Task: estimate the HSE06 result for CuAgHgSiTe4 (space group No. 82).
Answer: calculated band-gap energy 0.67 eV

Task: estimate the PBEsol+SOC result for Zr3Pb intermetallic (space group No. 194) (lattice parameters set to Zr3Ga values).
Answer: electronic density of states near the Fermi level (within about 0.2 eV) 0.754 states/eV per atom

Q: What does PET-OMat-S (machine-learned potential) give for ZrAuCuSn intermetallic (space group No. 47) (remark: without LO-TO splitting)?
A: The highest-frequency Γ mode without LO–TO splitting is 210 cm-1.

Task: estimate the PET-OMAD-S (machine-learned potential) result for zinc mercury sulfide (ZnHgS2) (space group No. 31) (biaxial ε∥ = +0.75%, (001) plane).
Answer: lowest optical phonon frequency at Γ (imaginary shown as negative) 17.92 cm-1

Task: estimate the HSE06 result for Ta2Nb2GeSi (space group No. 99) (lattice parameters set to Ta2Zr2GeSi values).
Answer: lowest optical phonon frequency at Γ (imaginary shown as negative) 60.98 cm-1

Q: What does PBEsol give for gadolinium scandium oxide (GdScO2) (space group No. 166)?
A: The C44 is 47.66 GPa, the largest atomic spin magnetic moment is 6.848 Bohr magnetons, the polycrystalline Poisson's ratio ν (Hill average) is 0.308, the longitudinal sound velocity vl (polycrystalline) is 5.728 km/s, the speed of sound (shear waves, polycrystal) is 3.014 km/s and the Debye temperature (elastic) is 390.5 K.

Task: estimate the r2SCAN+D3(BJ)-ATM result for magnesium selenide (MgSe) (space group No. 59).
Answer: calculated band-gap energy 3.27 eV
Measurements on MgSe (zinc blende, F-43m) find a band gap of 4.05 eV (300 K).

Q: What does MACE-MPA-0 (machine-learned potential) give for Ti6Fe4ZnIn intermetallic (space group No. 139)?
A: The speed of sound (shear waves, polycrystal) is 2.969 km/s and the Debye temperature (elastic) is 404.3 K.

Task: estimate the PBEsol result for strontium lutetium silver selenide (SrLuAgSe3) (space group No. 63).
Answer: B0 52 GPa

Q: What does PBEsol give for Ta2NbV2 (space group Amm2)?
A: The electronic density of states near the Fermi level (within about 0.4 eV) is 1.510 states/eV per atom, the highest zone-center phonon frequency of the computed cell is 237.0 cm-1 and the mixing energy relative to Ta3V2 and Nb3V2 in the I4/mmm structure is 3.291 meV atom⁻¹.

Task: estimate the r2SCAN+D4 result for P2O (space group No. 62).
Answer: calculated band-gap energy 0.00 eV

Q: What does r2SCAN give for ZrCoAl5 intermetallic (space group No. 123)?
A: The theoretical density is 4.241 g/cm3, the average nearest-neighbor distance is 2.552 Å, the a is 4.089 Å, the lattice parameter c is 6.675 Å and the Zr-site bond length averaged over the 12 nearest neighbours is 2.893 Å.

Task: estimate the PBEsol result for lanthanum gold silicide (LaAuSi) (space group No. 119).
Answer: electronic density of states near the Fermi level (within about 0.2 eV) 0.687 states/eV per atom, G_Hill 32.99 GPa, modulus of elasticity (Hill average) 89.07 GPa, C11 120.1 GPa, C12 89.63 GPa and C13 74.88 GPa

Task: estimate the PET-OMat-S (machine-learned potential) result for MgZn5S4Se2 (space group No. 156).
Answer: lowest optical phonon frequency at Γ (imaginary shown as negative) 32.71 cm-1, average lattice thermal conductivity at room temperature 10.32 W/(m K), 300 K lattice thermal conductivity (LTC) transverse to the c axis 11.47 W/(m K), κph ∥ c at room temperature 8.013 W/(m K) and average lattice thermal conductivity of the isotopically pure crystal at room temperature 10.76 W/(m K)

Task: estimate the PBEsol result for Y2VSbO8 (space group I-4m2) (remark: doubtful).
Answer: 300 K lattice thermal conductivity (LTC) transverse to the c axis 3.124 W/(m K) and average lattice thermal conductivity of the isotopically pure crystal at room temperature 3.313 W/(m K)

Task: estimate the r2SCAN result for In2AlBAs4 (space group No. 38) (at a pressure of 1 GPa) (remark: without LO-TO splitting).
Answer: highest-frequency Γ mode without LO–TO splitting 529 cm-1